r²SCAN+rVV10 gives a t-HfO2 (001) slab in vacuum (P42/nmc, 6 cation layers) (hkl in the 3.6 × 3.6 × 5.2 Å cell setting, 4 H2O/25 Å² adsorbed on each face) (remark: not checked against measurements; the film left that phase as it relaxed, and what it became depends on the search; some molecules are loosely bound and turn easily; sensitive to the arrangement of H) a mean cation q_Bader (cation layer 1 from the higher-E_vac face) of 2.68 e, a mean cation q_Bader (cation layer 2 from the higher-E_vac face) of 2.66 e, a mean cation q_Bader (cation layer 3 from the higher-E_vac face) of 2.66 e, a mean cation q_Bader (cation layer 4 from the higher-E_vac face) of 2.66 e, a mean cation q_Bader (cation layer 5 from the higher-E_vac face) of 2.66 e and a mean cation q_Bader (cation layer 6 from the higher-E_vac face) of 2.68 e.
r²SCAN+rVV10 gives a freestanding (110)-oriented monoclinic Hf0.5Zr0.5O2 (P21/c) thin film with a thickness of 8 cation layers (Hf planes alternating with Zr planes, H2O coverage: 4 per 38 Å² cell on each face) (remark: not checked against measurements; some molecules are loosely bound and turn easily; sensitive to the arrangement of H) a mean cation q_Bader (cation layer 1 from the higher-E_vac face) of 2.68 e, a mean cation q_Bader (cation layer 2 from the higher-E_vac face) of 2.67 e, a mean cation q_Bader (cation layer 3 from the higher-E_vac face) of 2.67 e, a mean cation q_Bader (cation layer 4 from the higher-E_vac face) of 2.67 e, a mean cation q_Bader (cation layer 5 from the higher-E_vac face) of 2.67 e and a mean cation q_Bader (cation layer 6 from the higher-E_vac face) of 2.66 e.
r²SCAN+rVV10 gives a freestanding (001)-oriented monoclinic ZrO2 (P21/c) thin film with a thickness of 6 cation layers (bare slab subjected to a biaxial strain of -3%) (remark: not checked against measurements) an average cation Bader charge in cation layer 1 from the surface (averaged over both surfaces) of 2.60 e, an average cation Bader charge in cation layer 2 from the surface (averaged over both surfaces) of 2.66 e and an average cation Bader charge in cation layer 3 from the surface (averaged over both surfaces) of 2.66 e.